a mean-field microkinetic model on r²SCAN+rVV10//rev-vdW-DF2 (worse than guessing on published processes) gives thermal atomic layer deposition of Ni2Si by sequential exposure to Ni(PF3)4, SiH4 and H2 on the Ni-terminated (100) surface of δ-Ni2Si (lattice parameters b < a < c) (doses: 10 Pa for 2 s then 100 Pa for 10 s then 100 Pa for 10 s, with 5 s purges) (remark: this model missed its lab check; growth from the precursor alone may be false; saturation is unsure, as dense layers rebuild the surface; unlimited, CVD-like growth from an endless supply of gas, off the film's composition) a net Ni growth per cycle (100 °C) of 0.37 atoms/nm², a net Si growth per cycle (100 °C) of 0.74 atoms/nm², a net Ni growth per cycle (200 °C) of 1.9 atoms/nm², a net Si growth per cycle (200 °C) of 3.8 atoms/nm², a net Ni growth per cycle (300 °C) of 1.1 atoms/nm² and a net Si growth per cycle (300 °C) of 2.1 atoms/nm².

HSE06 hybrid DFT gives a Cu–vacancy defect pair (Cu_{Be}–Va_{Be}) in wurtzite BeO (#186) (in the lowest form on its migration path) (remark: a rival form or path lies close; not checked against measurements) a relaxation volume (charge -2, Fermi level at the valence band top) of 13.3 Å³ and a relaxation volume (charge -2, Fermi level at the conduction band bottom) of -2.7 Å³.

CCSD(T)//ωB97X-D3(BJ) predicts that the gas-phase dissociative ionization e⁻ + HfEtCl3 → HfCl3 + C2H5⁺ + 2 e⁻ (remark: not checked against measurements) has a thermochemical threshold energy at 0 K of 11.25 eV.

r²SCAN+rVV10 with its own Born charges and ε∞ gives SrSnO3 with the perovskite structure (stress-free, space group Pnma, pseudocubic axes a ≤ b ≤ c, single domain at 0 K and fixed strain) a static permittivity along a of 16.8, a static permittivity along b of 15.7 and a static permittivity along c of 15.7.

rev-vdW-DF2 predicts that SiH3SiH2 adsorbed on Mo(110) with an Cl precoverage of 5.3 nm⁻² (1.12 nm² cell) (remark: the layer rearranges into a higher form than its reference, and a lower one may exist; an adsorbate has partly split; an adsorbed state may be short-lived) has a net Bader charge on the adsorbate of -0.90 e, a work function change on adsorption of 0.18 eV and a highest harmonic wavenumber of the adsorbate of 2136 cm-1.

PBE0-D3(BJ)//ωB97X-D3(BJ) predicts that the gas-phase dissociative electron attachment e⁻ + V(O)Me3 → V(O)Me2⁻ + CH3 (remark: not checked against measurements) has a thermochemical threshold energy at 0 K of 0.77 eV.

scalar-relativistic Hartree-Fock gives the isolated neutral Rb–Hf diatomic system (lowest electronic state found, relative to the separate atoms) (remark: not checked against measurements; lacks spin-orbit coupling, which matters here) an interaction energy (1.1 Å apart) of 152.3 eV, an interaction energy (1.2 Å apart) of 103.1 eV, an interaction energy (1.3 Å apart) of 70.80 eV, an interaction energy (1.4 Å apart) of 49.60 eV, an interaction energy (1.5 Å apart) of 35.32 eV and an interaction energy (1.6 Å apart) of 25.28 eV.

r²SCAN-D4//ωB97X-D3(BJ) predicts that the gas-phase dissociation Nb(NtBu)Br3 → NbBr3 + NtBu (remark: not checked against measurements; the double hybrid and the other functionals disagree) has a bond dissociation energy at 0 K of 5.58 eV.

HSE06 on r²SCAN geometries gives an O atom (bonded to 3 In; 3.91 Å from the defect) at interstitial H (charge -1; as a hydroxyl; nearest metals In at 2.4 Å, In at 2.5 Å, In at 2.9 Å, Ga at 2.9 Å and Ga at 3.3 Å) in amorphous multicomponent oxide with In, Ga and Zn cations in a mole ratio of 3:1:1 (remark: such values missed their lab check; a learned potential made the glass; metals trap two of the electrons, and in HSE06 such forms are almost never as stable as charge +1) a quadrupole coupling C_Q of ¹⁷O of 4.38 MHz.

HSE06 hybrid DFT predicts that N on O's site in amorphous InGaZnO4 (at an O site originally bonded to In at 2.06 Å, Zn at 2.16 Å, In at 2.21 Å, In at 2.24 Å) (remark: a learned potential made the glass; not checked against measurements, and a related check on crystals missed; the RPA puts such levels lower in energy; one site in one model; includes a lasting rearrangement of the glass) has a transition level below conduction band (+1/-1) of 1.33 eV.

B2GP-PLYP-D3(BJ)//ωB97X-D3(BJ) gives the gas-phase dissociation VCl3(NMe2) → VCl2(NMe2) + Cl (remark: not checked against measurements; spin-contaminated) a bond dissociation energy at 0 K of 2.89 eV.

RPBE on rescaled r²SCAN geometries gives a free-standing 1.25 nm diameter [100] nanowire of tetragonal NbAs (#109) (24 atoms per repeat, as Nb12As12, 300 K, current along the wire) (remark: not checked against measurements; partly reconstructed from the ideal cut; functionals differ widely on its moments; its moments gain little, and may vanish with more k-points) a ballistic conductance (Fermi level shifted by -0.2 eV) of 4.42 G₀, a ballistic conductance (Fermi level shifted by -0.1 eV) of 3.15 G₀, a ballistic conductance (Fermi level shifted by +0.1 eV) of 2.98 G₀ and a ballistic conductance (Fermi level shifted by +0.2 eV) of 2.75 G₀.

HSE06 hybrid DFT gives Au at an interstitial site in alpha-quartz SiO2 (in its lowest form at each charge) (remark: the supercell may bias an open shell's anisotropy; not checked against measurements) a change in formation energy at a hydrostatic volume change of -1.5% (charge +2, Fermi level at the valence band top) of 29 meV, a change in formation energy at a hydrostatic volume change of +1.5% (charge +2, Fermi level at the valence band top) of -18 meV, a change in formation energy at -2% biaxial strain in the (001) plane (charge +2, Fermi level at the valence band top) of 105 meV, a change in formation energy at +2% biaxial strain in the (001) plane (charge +2, Fermi level at the valence band top) of -42 meV, a change in formation energy at -1% strain under uniaxial stress along [100] in the most favourable orientation (charge +2, Fermi level at the valence band top) of -9 meV and a change in formation energy at +1% strain under uniaxial stress along [100] in the most favourable orientation (charge +2, Fermi level at the valence band top) of -11 meV.

vdW-DF2 predicts that butanal adsorbed on TiN(111), with a full layer of O in the places of the next N (coverage 1.08 per nm², intact) (remark: an idealized termination; a bond of the surface opens) has a shortest bond from adsorbate O to surface Ti of 1.98 Å.

ωB97X-D3(BJ) predicts that gaseous ZnCl(NH2)⁻ (doublet, anion of: amidochlorozinc) has a Zn-Cl distance of 2.306 Å, a Zn-N distance of 1.928 Å and a Cl-Zn-N angle of 116 degrees.

r²SCAN+rVV10 gives a free-standing (001) slab of polar orthorhombic (Pca21) Hf0.5Zr0.5O2 with 6 cation layers (polar axis c, Hf and Zr in alternate planes, at -3% biaxial strain, with 1 × (OH⁻ added on the positive face and H⁺ added on the negative face) per 25 Å² cell) (remark: not checked against measurements) a spacing between cation layers 1 and 2 (counted from the polarization's positive face) of 2.509 Å, a spacing between cation layers 2 and 3 (counted from the polarization's positive face) of 2.580 Å, a spacing between cation layers 3 and 4 (counted from the polarization's positive face) of 2.580 Å, a spacing between cation layers 4 and 5 (counted from the polarization's positive face) of 2.594 Å and a spacing between cation layers 5 and 6 (counted from the polarization's positive face) of 2.571 Å.